First-principles data

1. chrysoberyl (beryllium aluminate): DD-r²SCANH DD-r²SCANH Eg(min. direct) − Eg(fundamental) 0.00 eV
2. NbBrCl (F-43m): DD-r²SCANH with spin-orbit coupling DD-r²SCANH Eg(min. direct) − Eg(fundamental) 0.07 eV
3. NaSbF4 (sodium tetrafluoroantimonate) (Cmm2): DD-r²SCANH with spin-orbit coupling DD-r²SCANH Eg(min. direct) − Eg(fundamental) 0.95 eV
4. layered perovskite TiYNaO4 (Pbcm): DD-r²SCANH with spin-orbit coupling DD-r²SCANH Eg(min. direct) − Eg(fundamental) 0.00 eV
5. Rb2NiF6 (rubidium hexafluoronickelate(IV)) (Fm-3m): DD-r²SCANH with spin-orbit coupling DD-r²SCANH Eg(min. direct) − Eg(fundamental) 0.02 eV
6. CH2O2 (Pna21): DD-r²SCANH DD-r²SCANH Eg(min. direct) − Eg(fundamental) 0.13 eV
7. Ca3O4H2 (R-3m): DD-r²SCANH DD-r²SCANH Eg(min. direct) − Eg(fundamental) 0.00 eV
8. MgSO4 (magnesium sulfate) (R-3c): DD-r²SCANH DD-r²SCANH Eg(min. direct) − Eg(fundamental) 0.00 eV